First-principles data

Calculations on BaSrF4 [P4/nmm] with r2SCAN meta-GGA yield a volume of 18 Å³ per atom.
With r2SCAN meta-GGA, we obtain for a neutral Mo antisite on the Ru site (Mo_Ru) in cubic V2MoRu [Fm-3m, no. 225] (32-atom host supercell) a density of states within about 0.4 eV of the Fermi level of 0.503 states/eV per atom.
Calculations on substitutional Sn on the Al site (Sn_Al) in tetragonal RuCuAl2 [P4/mmm, no. 123] (site fraction 1/16) with r2SCAN meta-GGA (remark: doubtful: it includes the strain energy of another functional's geometry) yield a substitution energy of 1.6 eV.
Calculations on the neutral Zn self-interstitial (Zn_i) in tetragonal Zn2SSe [P-4m2, no. 115] (32-atom host supercell) with B3LYP yield a calculated widest gap near the Fermi level of 1.472 eV and a calculated gap between filled and empty levels of 0.883 eV.
Calculations on substitutional N on the O site (N_O) (site 5 of 8) in triclinic silica [P1, no. 1] (N doping level: 12.5%) with DFT (PBEsol) yield a lattice constant a of 4.973 Å, a lattice constant b of 7.096 Å, a lattice constant c of 7.232 Å, a mean distance from the doped site to its 2 nearest neighbours of 1.683 Å and a change in volume per atom of 2.305 %.
Calculations on a sheet of HfZrS2Se2 [Cm] (2 layers) with r2SCAN+D3(BJ) yield a cleavage energy of 0.3 J/m².
With DFT (PBEsol), we obtain for tetragonal Hf2ZrCN2 [I4mm, no. 107] a density of states within about 0.4 eV of the Fermi level of 0.246 states/eV per atom.
Calculations on tetragonal WGeSi [I4mm, no. 107] with optB86b-vdW (remark: doubtful: it includes the strain energy of another functional's geometry) yield a formation energy of -0.1 eV per atom.
With DFT (PBEsol), we obtain for monoclinic W3Ge2Si4 [C2/m, no. 12] (remark: doubtful: it includes the strain energy of another functional's geometry) a formation energy of -0.2 eV per atom.
Calculations on cubic AgCdSb [F-43m, no. 216] with DFT (PBE) yield a lattice constant a of 6.684 Å.
Calculations on the orthorhombic PdPt2Ni(110) surface [Pmmm, no. 47] (4.5-Å-thick slab) with EAM (force field) (remark: doubtful) yield a surface energy of 2.1 J/m².
Calculations on the monoclinic TiW6(110) surface [C2/m, no. 12] (13.0-Å-thick slab) with r2SCAN meta-GGA yield a work function of 4.5 eV.
Calculations on N substituting for S (next to 3 W) in WMoS2Se2 [P3m1] (1 in 8) with PBE+D3(BJ) yield a lattice constant a of 3.204 Å, a lattice constant c of 12.34 Å, a mean distance from the doped site to its 3 nearest neighbours of 2.012 Å and a change in volume per atom of -1.175 %.
Calculations on the neutral B self-interstitial (B_i) in monoclinic Ga3B2As5 [Cm, no. 8] (30 atoms per supercell, pure elements as reference) with DFT (PBEsol) yield a formation energy of 2.5 eV.
Calculations on the (110) surface of InPb4Te5 [I4/mmm] (9.6 Å film) with r2SCAN meta-GGA yield a density of states within about 0.2 eV of the Fermi level of 0.200 states/eV per atom.
With PBE+D3(BJ), we obtain for a 2D slab of γ-indium monoselenide (layer count 3) a hole mass (harmonic mean over directions) of 1.647 m_e.
With MACE-MPA-0+D3(BJ) (machine-learned potential), we obtain for substitutional P on the As site (P_As) in tetragonal tantalum arsenide [I41md, no. 109] (site fraction 1/18) a substitution energy of -0.8 eV.
Calculations on substitutional Pd on the Pt site (Pd_Pt) (next to 4 Ge, 4 Pt and 2 Si) in monoclinic Pt3NiSiGe3 [Pm, no. 6] (Pd doping level: 16.7%) with DFT (PBEsol) yield a lattice constant a of 5.547 Å, a lattice constant b of 3.611 Å, a lattice constant c of 6.027 Å, a mean distance from the doped site to its 10 nearest neighbours of 2.700 Å and a change in volume per atom of -0.289 %.
Calculations on the Th2S3-type titanium(III) oxide(100) surface [Pnma, no. 62] (7.8-Å-thick slab) with DFT (PBE) (remark: doubtful: it includes the strain energy of another functional's geometry) yield a surface energy of 0.7 J/m².
With DFT (PBE), we obtain for the tetragonal HfCoNiSi2(100) surface [I-4m2, no. 119] (5.5-Å-thick slab) a density of states within about 0.2 eV of the Fermi level of 0.989 states/eV per atom.
With HSEsol, we obtain for monoclinic Hf3SiO8 [C2/m, no. 12] a calculated band gap of 4.2 eV.
With rev-vdW-DF2, we obtain for a 2D slab of monoclinic WMoSe4 [C2/m, no. 12] (1L) an electron affinity of 3.9 eV.
Calculations on a neutral Ge vacancy (V_Ge) (next to 4 Ge) in monoclinic Ge2SiC [Cm, no. 8] (32-atom host supercell) with optB86b-vdW yield a density of states within about 0.4 eV of the Fermi level of 0.094 states/eV per atom.
Calculations on the FeB-type YNi(010) surface (8.1-Å-thick slab) with DFT (PBE) yield a work function of 2.7 eV.
With DFT (PBE), we obtain for a 2D slab of CrMn2O6 an electron affinity of 7.2 eV.
With GFN1-xTB (tight binding), we obtain for zinc-blende gallium phosphide [F-43m, no. 216] a shear modulus (Hill average) of 34.14 GPa, a Young's modulus (Hill average) of 87.99 GPa, an elastic constant C11 of 102.2 GPa, an elastic constant C12 of 52.89 GPa, an elastic constant C44 of 42.43 GPa and a highest zone-centre vibration of the computed cell of 314.2 cm⁻¹. When it is measured, the shear modulus is 56.5 GPa, the Young's modulus is 140 GPa, the C11 is 140.5 GPa (cubic), the C12 is 62.5 GPa (cubic, single crystal) and the C44 is 70.47 GPa (single crystal, 300 K).
Calculations on the orthorhombic Al2GaPAs2(100) surface [Imm2, no. 44] (9.9-Å-thick slab) with DFT (PBEsol) yield a surface energy of 0.8 J/m².
With DFT (PBE), we obtain for a neutral Br vacancy (V_Br) in rock-salt rubidium bromide [Fm-3m, no. 225] (32-atom host supercell) (remark: doubtful) a net spin moment of the cell of 0.936 μB.
With r2SCAN+D3(BJ), we obtain for monoclinic W3MoS7Te [Cm, no. 8] a mean electron effective mass of 0.59 electron masses.
With r2SCAN+D3(BJ), we obtain for monoclinic SnGeSeS3 [Pm, no. 6] (remark: doubtful) a hole mass (harmonic mean over directions) of 0.737 m_e.
With DFT (PBEsol), we obtain for the (101) surface of Hf2Ge [I4/mcm] (6.2 Å film) a mean distance to the nearest neighbour of 2.731 Å, a distance between the film's outermost nuclei of 4.524 Å and a shortest distance between two atoms of 2.687 Å.
Calculations on the (11-20) surface of Ga2PSb [P3m1] (8.1 Å film) with DFT-LDA yield a calculated band gap of 1.0 eV.